DFT results

Compound  Space group  System  Method  Remark  Result
Cu3Au-type Pt<sub>3</sub>Ti  -  -  optB88-vdW  without LO-TO splitting  highest-frequency Γ mode without LO–TO splitting 170 1/cm
BiNi<sub>2</sub>SbY<sub>2</sub>  R3m, No. 160  +1.5% biaxial strain parallel to (0001)  DFT-PBEsol  -  unit-cell edge length a 4.542 Å; c lattice constant 21.70 Å; density ρ 8.044 g/cm3; average nearest-neighbor distance 2.696 Å; d<sub>min</sub>(Y–first shell) 2.665 Å; longest Y bond length in the first coordination shell 3.210 Å
KBiTi2O6  P4/mmm  -  MACE-MPA-0 (machine-learned potential)  -  average volume per atom 12.1 Å3/atom
Mg2CdZnO4  R-3m  -  MACE-MPA-0 (machine-learned potential)  -  compression modulus 146 GPa
CoFe<sub>9</sub>Pt<sub>2</sub>  P4/mmm, No. 123  -  PET-OMat-S (machine-learned potential)  without LO-TO splitting  highest-frequency Γ mode without LO–TO splitting 277 1/cm
ordered W<sub>0.6</sub>Mo<sub>0.4</sub>  C2/m, No. 12  +0.8% biaxial strain parallel to (001)  DFT (r2SCAN)  -  longest W bond length in the first coordination shell 2.762 Å; lattice strain perpendicular to the (001) planes -0.611 %
MoSeTe  -  2D slab  DFT-PBEsol  doubtful  ionization potential 4.85 eV
Co<sub>2</sub>FePd  I4/mmm, No. 139  +2.4% biaxial strain parallel to (001)  DFT-PBEsol  -  magnetization M 1.64 μ_B/atom
ordered AlP<sub>0.5</sub>As<sub>0.5</sub>  P-4m2, No. 115  -  TPSS  doubtful: it includes the strain energy of another functional's geometry  total energy with respect to the R3m-ordered phase -1.506 meV atom⁻¹
Sc3GaAlN5  I4mm  +0.75% biaxial strain in the (001) plane  DFT (r2SCAN)  -  conduction-band effective mass 0.29 m₀
ordered InP<sub>0.75</sub>As<sub>0.25</sub>  Cm, No. 8  -1% biaxial strain parallel to (010)  DFT-PBEsol  -  unit-cell edge length a 13.77 Å; unit-cell edge length b 4.227 Å; c lattice constant 7.188 Å; density ρ 5.056 g/cm3; average nearest-neighbor distance 2.540 Å; d<sub>min</sub>(In–first shell) 2.523 Å
Cd<sub>3</sub>Mg<sub>4</sub>S<sub>4</sub>Se<sub>3</sub>  R3m, No. 160  +2.4% biaxial strain parallel to (11-20)  PET-OMat-S (machine-learned potential)  -  average volume per atom 26.7 Å3/atom